When TiMoN2 [P-6m2] is calculated with DFT (PBE), the minimum optical phonon frequency ω_min at the Γ point (imaginary modes negative) is 165.2 cm-1. We ran MACE-MPA-0 (machine-learned potential) on PdNiGeSi [Pmn21] and found that its minimum optical phonon frequency ω_min at the Γ point (imaginary modes negative) is 88.35 cm-1. When SnSi2Ge3 [Pmn21] is calculated with DFT (PBE), the minimum optical phonon frequency ω_min at the Γ point (imaginary modes negative) is 56.77 cm-1. We ran DFT-LDA on InGa2Al2As5 [R3m] and found that its minimum optical phonon frequency ω_min at the Γ point (imaginary modes negative) is 38.27 cm-1. We ran PET-OMat-S (machine-learned potential) on PbSnSSe [R3m] and found that its minimum optical phonon frequency ω_min at the Γ point (imaginary modes negative) is 21.51 cm-1. We ran DFT-LDA on GeBi2Te4 [R3m] and found that its minimum optical phonon frequency ω_min at the Γ point (imaginary modes negative) is 38.04 cm-1. When InGa2Al2P5 [R3m] is calculated with DFT (PBEsol), the minimum optical phonon frequency ω_min at the Γ point (imaginary modes negative) is 46.66 cm-1. When Al2NP [P3m1] is calculated with SevenNet-0 (machine-learned potential), the minimum optical phonon frequency ω_min at the Γ point (imaginary modes negative) is 153.4 cm-1. We ran MACE-MPA-0 (machine-learned potential) on CoNiGeSi [P2_1] and found that its minimum optical phonon frequency ω_min at the Γ point (imaginary modes negative) is 129.3 cm-1. We ran MACE-MPA-0 (machine-learned potential) on MnNbAs2 [P-3m1] and found that its minimum optical phonon frequency ω_min at the Γ point (imaginary modes negative) is 161.5 cm-1. We ran rev-vdW-DF2 on SnGeSeTe [R3m] and found that its minimum optical phonon frequency ω_min at the Γ point (imaginary modes negative) is 62.88 cm-1. When InGaS3 [R32] is calculated with PET-MAD-S 1.6 (machine-learned potential), the minimum optical phonon frequency ω_min at the Γ point (imaginary modes negative) is 64.45 cm-1. We ran MACE-MPA-0 (machine-learned potential) on ordered Hf0.5Zr0.5As2 [Pmn2_1] and found that its minimum optical phonon frequency ω_min at the Γ point (imaginary modes negative) is 75.49 cm-1. We ran DFT (PBE) on Pb2Si3C5 [C2] and found that its minimum optical phonon frequency ω_min at the Γ point (imaginary modes negative) is 116.5 cm-1. We ran DFT (PBE) on Au3AgIn [P3m1] and found that its minimum optical phonon frequency ω_min at the Γ point (imaginary modes negative) is 48.27 cm-1. When InBP2 [R3m] is calculated with WC, the minimum optical phonon frequency ω_min at the Γ point (imaginary modes negative) is 83.10 cm-1. We ran SevenNet-0 (machine-learned potential) on CoCu [P-6m2] and found that its minimum optical phonon frequency ω_min at the Γ point (imaginary modes negative) is 105.9 cm-1. We ran DFT (PBEsol) on RuGeO4 [Cmmm] and found that its minimum optical phonon frequency ω_min at the Γ point (imaginary modes negative) is 145.0 cm-1. We ran PET-OMAD-S (machine-learned potential) on HfNbN2 [P-6m2] and found that its minimum optical phonon frequency ω_min at the Γ point (imaginary modes negative) is 136.6 cm-1. When InSbSeTe2 [R3m] is calculated with PET-OMAD-S+D3(BJ) (machine-learned potential), the minimum optical phonon frequency ω_min at the Γ point (imaginary modes negative) is 51.11 cm-1. When CuZnS2 [P3m1] is calculated with DFT (PBEsol), the minimum optical phonon frequency ω_min at the Γ point (imaginary modes negative) is 70.42 cm-1. When Fe4Ni [Fmmm] is calculated with SevenNet-0 (machine-learned potential), the minimum optical phonon frequency ω_min at the Γ point (imaginary modes negative) is 50.34 cm-1. We ran MACE-MPA-0 (machine-learned potential) on NbFeCoSi [F-43m] and found that its minimum optical phonon frequency ω_min at the Γ point (imaginary modes negative) is 195.6 cm-1. When K4PtPd [R-3m] is calculated with DFT (PBEsol), the minimum optical phonon frequency ω_min at the Γ point (imaginary modes negative) is 37.55 cm-1.